Computed values

We ran a mean-field microkinetic model on optB88-vdW//rev-vdW-DF2 (worse than guessing on published processes) on molybdenum thermal ALD on the Mo(110) surface by alternating Mo(C6H6)2 and N2H4 pulses (doses: 10 Pa for 2 s then 100 Pa for 10 s, with 5 s purges) (remark: this model missed its lab check; the model has no sink for the precursor's carbon, so any that stays limits growth; saturation is unsure, as dense layers rebuild the surface; no growth of Mo, with solid C favoured; that may be false, as this functional puts deposition too far uphill; not yet steady) and found that its net Mo growth per cycle (300 °C) is 0.00 atoms/nm².